Simulation summary

dried a-SiO2 slab with a free OH coverage of 1.4 nm⁻² and strained Si exposed at the surface, O atom (in C2H4O; bonded to C, and to Si of the surface) of reacted MeCHO (inserted into a surface Si-O bond), surface coverage 0.69 nm⁻² by r2SCAN ΔSCF on r2SCAN+rVV10 geometries (remark: its lab check passed, but had no case like this; one small patch, and a learned potential made the glass; the surface is metastable, as it has a lower form; other products may be lower) → core-level O 1s binding energy (from the vacuum level of the adsorbate-free surface, calibrated to one measured line) 537.97 eV, core-level O 1s binding-energy shift (relative to the substrate's own line) -0.20 eV, initial-state part of the O 1s shift (relative to the substrate's own line) -0.02 eV, final-state (screening) part of the O 1s shift (relative to the substrate's own line) -0.18 eV
a-HfO2 functionalized with OH at 6.7 groups/nm², surface O atom (bonded to H and 2 Hf, and to Hf of the adsorbate; donating an H bond to O; 2.6 Å below the adsorbate-free surface's top heavy atom) beside intact adsorbed Hf(OMe)4, surface coverage 0.84 nm⁻² by HSE06 ΔSCF on r2SCAN+rVV10 geometries (remark: its lab check passed, but had no case like this; one small patch, and a learned potential made the glass) → core-level O 1s binding energy (from the vacuum level of the adsorbate-free surface, calibrated to one measured line) 535.68 eV, core-level O 1s binding-energy shift (relative to the substrate's own line) 1.33 eV
hydroxylated α-Al2O3(0001), with 15.3 bridging OH per nm², surface O atom (bonded to H and 2 Al, and to Sn of the adsorbate; donating 2 H bonds to O; 0.1 Å above the adsorbate-free surface's top heavy atom) beside intact adsorbed Sn(OMe)4, coverage 0.73 per nm² by PBEsol ΔSCF on r2SCAN+rVV10 geometries (remark: its lab check passed, but had no case like this) → core-level O 1s binding energy (from the vacuum level of the adsorbate-free surface, calibrated to one measured line) 536.53 eV, core-level O 1s binding-energy shift (relative to the substrate's own line) 2.19 eV